Calculated properties

Task: estimate the r²SCAN result for a Si atom occupying a B lattice site in cubic boron antimonide (1-in-16 replacement) (remark: doubtful).
Answer: net spin magnetic moment per cell 0.333 μB and maximum site-projected spin moment 0.015 μB

Q: What does PBE+D3(BJ) give for a neutral In vacancy in InGa2AlO6 (R3) (40-atom simulation cell)?
A: The net spin magnetic moment per cell is 3 μB and the maximum site-projected spin moment is 0.418 μB.

Q: What does GGA-PBE give for a Zn atom occupying a B lattice site (site 4 of 6) in B2NP (Cm) (5.56% Zn doping) (remark: doubtful)?
A: The net spin magnetic moment per cell is 0.332 μB and the maximum site-projected spin moment is 0.070 μB.

Q: What does DFT-LDA give for a Li substitutional (site 1 of 2) in graphite (carbon) (P63/mmc) (2.08% Li doping) (remark: doubtful: the cell's symmetry or starting geometry may have kept it from a lower structure)?
A: The net spin magnetic moment per cell is 2.992 μB and the maximum site-projected spin moment is 0.249 μB.

Q: What does r²SCAN give for a Sb atom occupying a Pb lattice site in rock-salt lead telluride (12.5% Sb doping) (remark: doubtful: the moment doesn't fit the electron count, so bands are partly filled on this k-mesh)?
A: The net spin magnetic moment per cell is 0.773 μB and the maximum site-projected spin moment is 0.181 μB.

Q: What does PBE+D3(BJ) give for an I atom occupying a Se lattice site (site 3 of 5) in W4Se5Te3 (P3m1) (20% I doping) (remark: doubtful)?
A: The net spin magnetic moment per cell is 0.110 μB and the maximum site-projected spin moment is 0.070 μB.

Task: estimate the r²SCAN result for Bi substituting for Si in SnSiO4 (I-4) (1 in 5).
Answer: net spin magnetic moment per cell 1 μB and maximum site-projected spin moment 0.174 μB

Task: estimate the GGA-PBEsol result for Ga substituting for Si (site 4 of 4) in SnSiC2 (P3m1) (8.33% Ga) (remark: doubtful).
Answer: net spin magnetic moment per cell 0.002 μB and maximum site-projected spin moment 0.000 μB

Task: estimate the GGA-PBE result for an Au atom occupying a Rh lattice site in RhCo (R-3m) (1-in-16 replacement) (remark: doubtful).
Answer: net spin magnetic moment per cell 37.95 μB

Task: estimate the PBE+D3(BJ) result for a Sb atom occupying a Se lattice site (site 2 of 4) in WMoSe4 (P-3m1) (1-in-24 replacement) (remark: doubtful).
Answer: net spin magnetic moment per cell 0.138 μB and maximum site-projected spin moment 0.020 μB

Q: What does rSCAN give for a Si atom occupying an Al lattice site (site 1 of 2) in rhombohedral aluminum carbide (R-3m) (1-in-16 replacement) (remark: doubtful)?
A: The net spin magnetic moment per cell is 0.044 μB and the maximum site-projected spin moment is 0.001 μB.

Task: estimate the r2SCAN+rVV10 result for a Fe atom occupying a Mo lattice site (site 1 of 2) in WMo3S8 (Imm2) (1-in-6 replacement).
Answer: net spin magnetic moment per cell 2 μB and maximum site-projected spin moment 2.289 μB